{"formula": "amorphous mixed oxide of indium, gallium and zinc in the atomic proportions 2:3:1", "case": "Ga atom (bonded to 5 O at 1.85 to 2.23 Å), pristine structure from quench run 6", "xc": "r²SCAN with semicore states", "remark": "such values missed their lab check; a learned potential made the glass", "⁷¹Ga quadrupolar coupling constant C_Q [MHz]": -22.4}
{"formula": "amorphous In-Ga-O with In:Ga = 1:5", "case": "Ga atom (bonded to 4 O; 3.10 Å from the defect) at an O vacancy holding one H (charge +1; as H on metal; the missing O was bonded to 1 In and 2 Ga; nearest metals Ga at 1.7 Å, In at 2.1 Å, Ga at 2.3 Å, Ga at 3.2 Å and Ga at 3.4 Å)", "xc": "DFT-r2SCAN", "remark": "such values missed their lab check; a learned potential made the glass", "⁷¹Ga quadrupolar coupling constant C_Q [MHz]": 11.7, "asymmetry parameter η of the electric field gradient tensor": 0.78}
{"formula": "amorphous Ga-Zn-O with Ga:Zn = 5:1", "case": "Ga atom (bonded to 4 O; 2.93 Å from the defect) at an O vacancy holding one H (charge +1; as H on metal; the missing O was bonded to 3 Ga; nearest metals Ga at 1.6 Å, Ga at 2.0 Å, Ga at 3.0 Å, Ga at 3.1 Å and Zn at 3.3 Å)", "xc": "DFT-r2SCAN", "remark": "such values missed their lab check; a learned potential made the glass; includes a lasting rearrangement of the glass", "⁷¹Ga quadrupolar coupling constant C_Q [MHz]": -17.9, "asymmetry parameter η of the electric field gradient tensor": 0.79}
{"formula": "amorphous In-Ga-O with In:Ga = 3:1", "case": "Ga atom (bonded to 4 O at 1.82 to 1.88 Å), pristine structure from quench run 6", "xc": "r²SCAN with semicore states", "remark": "such values missed their lab check; a learned potential made the glass", "⁷¹Ga quadrupolar coupling constant C_Q [MHz]": 13.2}
{"formula": "amorphous In-Ga-O with In:Ga = 1:2", "case": "Ga atom (bonded to 4 O; 3.63 Å from the defect) at interstitial H (charge -1; as a hydroxyl; nearest metals Ga at 2.4 Å, In at 2.7 Å, Ga at 2.8 Å, Ga at 3.1 Å and Ga at 3.2 Å)", "xc": "DFT-r2SCAN", "remark": "such values missed their lab check; a learned potential made the glass; metals trap two of the electrons, and in HSE06 such forms are almost never as stable as charge +1; includes a lasting rearrangement of the glass", "⁷¹Ga quadrupolar coupling constant C_Q [MHz]": -19.9, "asymmetry parameter η of the electric field gradient tensor": 0.40}
{"formula": "amorphous In-Ga-Zn oxide (In:Ga:Zn = 1:4:1)", "case": "Ga atom (bonded to 4 O; 2.63 Å from the defect) at an O vacancy (charge 0; the missing O was bonded to 2 Ga and 1 Zn; nearest metals Ga at 1.6 Å, Zn at 1.7 Å, Ga at 2.2 Å, Ga at 2.6 Å and In at 3.3 Å)", "xc": "HSE06 on r²SCAN geometries", "remark": "such values missed their lab check; a learned potential made the glass", "⁷¹Ga quadrupolar coupling constant C_Q [MHz]": -18.3}
{"formula": "amorphous mixed oxide of indium, gallium and zinc in the atomic proportions 3:1:1", "case": "Ga atom (bonded to 5 O; 2.43 Å from the defect) at interstitial H (charge -1; as a hydroxyl; nearest metals Ga at 2.4 Å, In at 2.5 Å, In at 2.6 Å, Ga at 2.9 Å and In at 3.1 Å)", "xc": "HSE06 on r²SCAN geometries", "remark": "such values missed their lab check; a learned potential made the glass; it may ionize in a larger cell; metals trap two of the electrons, and in HSE06 such forms are almost never as stable as charge +1; includes a lasting rearrangement of the glass", "⁷¹Ga quadrupolar coupling constant C_Q [MHz]": 13.8}
{"formula": "amorphous Ga2O3", "case": "Ga atom (bonded to 4 O; 3.65 Å from the defect) at an O vacancy with one H 2.1 Å away (charge -1; as H on metal; the missing O was bonded to 3 Ga; the metals nearest to the vacant site are Ga at 1.4 Å, Ga at 1.6 Å, Ga at 2.2 Å, Ga at 3.2 Å and Ga at 3.6 Å)", "xc": "DFT-r2SCAN", "remark": "such values missed their lab check; a learned potential made the glass; metals trap two of the electrons; the sign means little, as η is near 1", "⁷¹Ga quadrupolar coupling constant C_Q [MHz]": 16.9, "asymmetry parameter η of the electric field gradient tensor": 0.92}
{"formula": "amorphous Ga-Zn-O with Ga:Zn = 1:1", "case": "Ga atom (bonded to 4 O; 3.26 Å from the defect) at an O vacancy (charge 0; the missing O was bonded to 1 Ga and 2 Zn; nearest metals Ga at 1.4 Å, Zn at 1.5 Å, Zn at 1.8 Å, Ga at 3.3 Å and Ga at 3.4 Å)", "xc": "HSE06 on r²SCAN geometries", "remark": "such values missed their lab check; a learned potential made the glass", "⁷¹Ga quadrupolar coupling constant C_Q [MHz]": 23.5}
{"formula": "amorphous mixed oxide of indium, gallium and zinc in the atomic proportions 3:2:1", "case": "Ga atom (bonded to 4 O; to 5 O without the defect; 3.28 Å from the defect) at interstitial H (charge -1; as a hydroxyl; nearest metals Zn at 2.2 Å, Zn at 2.4 Å, Zn at 2.5 Å, In at 3.0 Å and In at 3.1 Å)", "xc": "LAK on r²SCAN geometries", "remark": "such values missed their lab check; a learned potential made the glass; the structure isn't a minimum in HSE06; it may ionize in a larger cell; metals trap two of the electrons, and in HSE06 such forms are almost never as stable as charge +1", "⁷¹Ga quadrupolar coupling constant C_Q [MHz]": 23.8}
{"formula": "amorphous In-Ga-Zn oxide (In:Ga:Zn = 3:1:2)", "case": "Ga atom (bonded to 5 O; to 4 O without the defect; 2.88 Å from the defect) at interstitial H (charge -1; as a hydroxyl; nearest metals Zn at 2.4 Å, Zn at 2.5 Å, Ga at 2.9 Å, Ga at 3.2 Å and In at 3.3 Å)", "xc": "HSE06 on r²SCAN geometries", "remark": "such values missed their lab check; a learned potential made the glass; it may ionize in a larger cell; metals trap two of the electrons, and in HSE06 such forms are almost never as stable as charge +1; includes a lasting rearrangement of the glass", "⁷¹Ga quadrupolar coupling constant C_Q [MHz]": 5.3}
{"formula": "amorphous Ga-Zn-O with Ga:Zn = 1:2", "case": "Ga atom (bonded to 4 O; 3.89 Å from the defect) at an O vacancy holding one H (charge -1; as H on metal; the missing O was bonded to 1 Ga and 3 Zn; nearest metals Zn at 1.3 Å, Ga at 1.7 Å, Zn at 2.0 Å, Zn at 2.1 Å and Zn at 3.2 Å)", "xc": "HSE06 on r²SCAN geometries", "remark": "such values missed their lab check; a learned potential made the glass; it may ionize in a larger cell; metals trap two of the electrons, and in HSE06 such forms are almost never as stable as charge +1; the sign means little, as η is near 1", "⁷¹Ga quadrupolar coupling constant C_Q [MHz]": -25.9}
{"formula": "amorphous Ga-Zn oxide (Ga:Zn = 2:1)", "case": "Ga atom (bonded to 4 O; to 5 O without the defect; 2.37 Å from the defect) at an O vacancy (charge +2; the missing O was bonded to 3 Ga; nearest metals Ga at 2.3 Å, Ga at 2.4 Å, Ga at 2.7 Å, Zn at 2.9 Å and Ga at 3.1 Å)", "xc": "HSE06 on r²SCAN geometries", "remark": "such values missed their lab check; a learned potential made the glass; includes a lasting rearrangement of the glass", "⁷¹Ga quadrupolar coupling constant C_Q [MHz]": 13.9}
{"formula": "amorphous In-Ga-Zn oxide (In:Ga:Zn = 2:1:3)", "case": "Ga atom (bonded to 4 O; 3.20 Å from the defect) at an O vacancy holding one H (charge +1; as H on metal; the missing O was bonded to 1 In, 1 Ga and 1 Zn; nearest metals Zn at 1.9 Å, In at 2.2 Å, In at 3.0 Å, Zn at 3.1 Å and Zn at 3.1 Å)", "xc": "LAK on r²SCAN geometries", "remark": "such values missed their lab check; a learned potential made the glass; includes a lasting rearrangement of the glass", "⁷¹Ga quadrupolar coupling constant C_Q [MHz]": 13.8}
{"formula": "amorphous In-Ga-O with In:Ga = 1:1", "case": "Ga atom (bonded to 4 O; 3.76 Å from the defect) at interstitial H (charge +1; as a hydroxyl; nearest metals Ga at 2.4 Å, Ga at 2.4 Å, In at 2.8 Å, In at 2.9 Å and Ga at 3.0 Å)", "xc": "DFT-r2SCAN", "remark": "such values missed their lab check; a learned potential made the glass; includes a lasting rearrangement of the glass", "⁷¹Ga quadrupolar coupling constant C_Q [MHz]": 17.8, "asymmetry parameter η of the electric field gradient tensor": 0.39}
{"formula": "amorphous mixed oxide of indium, gallium and zinc in the atomic proportions 1:3:6", "case": "Ga atom (bonded to 4 O; 3.95 Å from the defect) at interstitial H (charge +1; as a hydroxyl; nearest metals Zn at 2.5 Å, Zn at 2.5 Å, Zn at 2.6 Å, Ga at 3.1 Å and In at 3.6 Å)", "xc": "HSE06 on r²SCAN geometries", "remark": "such values missed their lab check; a learned potential made the glass; includes a lasting rearrangement of the glass", "⁷¹Ga quadrupolar coupling constant C_Q [MHz]": 15.8}
{"formula": "amorphous In-Ga-Zn oxide (In:Ga:Zn = 1:3:2)", "case": "Ga atom (bonded to 4 O at 1.83 to 1.89 Å) (the higher in coupling of 2 such), defect-free, quenched sample 8", "xc": "r²SCAN with semicore states", "remark": "such values missed their lab check; a learned potential made the glass", "⁷¹Ga quadrupolar coupling constant C_Q [MHz]": 14.4}
{"formula": "amorphous mixed oxide of indium, gallium and zinc in the atomic proportions 5:1:3", "case": "Ga atom (bonded to 4 O; 3.34 Å from the defect) at an O vacancy (charge +2; the missing O was bonded to 2 In and 1 Ga; nearest metals In at 1.4 Å, In at 2.5 Å, Zn at 2.9 Å, Ga at 3.0 Å and Zn at 3.3 Å)", "xc": "HSE06 on r²SCAN geometries", "remark": "such values missed their lab check; a learned potential made the glass; includes a lasting rearrangement of the glass; the sign means little, as η is near 1", "⁷¹Ga quadrupolar coupling constant C_Q [MHz]": -18.0}
{"formula": "amorphous mixed oxide of indium, gallium and zinc in the atomic proportions 1:2:1", "case": "Ga atom (with a share of the trapped electrons; neighbours O at 1.89, 1.93 and 1.98 Å; nearest metal In at 2.60 Å; 2.78 Å from the defect) at interstitial H (charge -1; as a hydroxyl; nearest metals Zn at 2.3 Å, Zn at 2.4 Å, Zn at 2.6 Å, Ga at 2.8 Å and Ga at 3.5 Å)", "xc": "HSE06 on r²SCAN geometries", "remark": "such values missed their lab check; a learned potential made the glass; metals trap two of the electrons, and in HSE06 such forms are almost never as stable as charge +1; includes a lasting rearrangement of the glass", "⁷¹Ga quadrupolar coupling constant C_Q [MHz]": 22.1, "asymmetry parameter η of the electric field gradient tensor": 0.69}